Simulation summary

When neutral antisite germanium on the cadmium sublattice in Cr6CdGe in Pm-3 (32-atom simulation cell) is calculated with PBEsol, the average outward movement of the atoms coordinating the defect site is -0.069 angstrom and the displacement d_max of the most displaced host atom is 0.069 angstrom.
We ran PET-OMat-S (machine-learned potential) on ordered In0.125Ga0.5Al0.375Sb0.75As0.25 in Pm and found that its formation energy is -0.2 eV/atom.
We ran r²SCAN+rVV10 on substitutional iron on the chromium site in WCr2P3 in P-6m2 (1 out of 8) (remark: doubtful) and found that its density of electronic states g(E) within roughly 0.4 eV on either side of the Fermi level is 0.445 states/eV per atom, its spin polarization near the Fermi level is -13.03 %, its M_tot per cell is 3.257 μB and its largest single-site spin moment (m_max) is 1.810 μB.
When TaNbCS in Imm2 is calculated with MACE-MPA-0 (machine-learned potential) (remark: without LO-TO splitting), the highest optical phonon frequency at Γ is 386 cm⁻¹.
When substitutional strontium on the barium site in BaAlSi in P-6m2 (1 out of 8) is calculated with r²SCAN, the substitutional energy is 0.1 eV.
When Ti5Nb in Cm is calculated with r²SCAN, the volume per atom is 17 Å³ per atom.
When neutral antisite aluminum on the antimony sublattice in ordered Al0.75In0.25Sb in P-43m (32-atom cell, μi = μi(pure element)) is calculated with PBE (remark: doubtful), the E_f is 1.9 eV.
We ran LDA on the (010) face of ordered Ta0.5Nb0.5P in Imm2 (8.4 Å thin film) (remark: doubtful: it includes the strain energy of another functional's geometry) and found that its specific surface energy is 3.2 J m-2.